1. β-Si3N4 [P63/m], pair made of a substitutional carbon impurity at the nitrogen site and a substitutional aluminum impurity at the silicon site, q = 0, N site (3 × Si, 1.73 Å): r2SCAN (remark: such values missed their lab check) initial-state N 1s binding-energy shift from the perfect crystal (one atom 2.1 Å from the defect's centre) -1.05 eV, initial-state N 1s binding-energy shift from the perfect crystal (one atom 2.2 Å from the defect's centre) 2.65 eV, initial-state N 1s binding-energy shift from the perfect crystal (one atom 2.3 Å from the defect's centre) -1.00 eV, initial-state Si 2p binding-energy shift from the perfect crystal (mean over 2 atoms 2.4 Å from the defect's centre) -0.21 eV, initial-state N 1s binding-energy shift from the perfect crystal (one atom 2.5 Å from the defect's centre) -0.86 eV, initial-state Si 2p binding-energy shift from the perfect crystal (one atom 2.7 Å from the defect's centre) 0.16 eV
2. AlN, pair made of hydrogen at an interstitial site and a vacant nitrogen site, q = -2: r2SCAN (remark: such values missed their lab check) initial-state N 1s binding-energy shift from the perfect crystal (one atom 2.5 Å from the defect's centre) -1.20 eV, initial-state N 1s binding-energy shift from the perfect crystal (mean over 2 atoms 2.6 Å from the defect's centre, the lower in value of 2 sorts there) -1.40 eV, initial-state N 1s binding-energy shift from the perfect crystal (one atom 2.6 Å from the defect's centre, the higher in value of 2 sorts there) -1.35 eV, initial-state N 1s binding-energy shift from the perfect crystal (one atom 3.4 Å from the defect's centre, the lower in value of 2 sorts there) -1.25 eV, initial-state N 1s binding-energy shift from the perfect crystal (one atom 3.4 Å from the defect's centre, the higher in value of 2 sorts there) -0.86 eV, initial-state N 1s binding-energy shift from the perfect crystal (one atom 3.6 Å from the defect's centre) -1.22 eV
3. GaN, substitutional sulfur impurity at the nitrogen site, q = +1: r2SCAN (remark: such values missed their lab check) initial-state N 1s binding-energy shift from the perfect crystal (mean over 9 atoms 3.2 Å from the defect's centre) 0.45 eV, initial-state N 1s binding-energy shift from the perfect crystal (mean over 2 atoms 3.3 Å from the defect's centre) 0.47 eV
4. sinoite (Si2N2O), pair made of a vacant silicon site and an oxygen antisite on the nitrogen site, q = +1: r2SCAN (remark: such values missed their lab check) initial-state N 1s binding-energy shift from the perfect crystal (one atom 1.2 Å from the defect's centre) 6.48 eV, initial-state O 1s binding-energy shift from the perfect crystal (one atom 1.8 Å from the defect's centre, the lower in value of 2 sorts there) 0.74 eV, initial-state O 1s binding-energy shift from the perfect crystal (one atom 1.8 Å from the defect's centre, the higher in value of 2 sorts there) 3.30 eV, initial-state N 1s binding-energy shift from the perfect crystal (one atom 1.9 Å from the defect's centre) 4.19 eV, initial-state N 1s binding-energy shift from the perfect crystal (one atom 2.8 Å from the defect's centre) 0.70 eV, initial-state O 1s binding-energy shift from the perfect crystal (one atom 3.2 Å from the defect's centre) 0.45 eV
5. hexagonal BN, boron antisite on the nitrogen site, using measured cell parameters, net charge 0: r2SCAN (remark: such values missed their lab check) initial-state N 1s binding-energy shift from the perfect crystal (mean over 6 atoms 2.6 Å from the defect's centre) -0.15 eV, initial-state N 1s binding-energy shift from the perfect crystal (mean over 2 atoms 3.3 Å from the defect's centre) 0.13 eV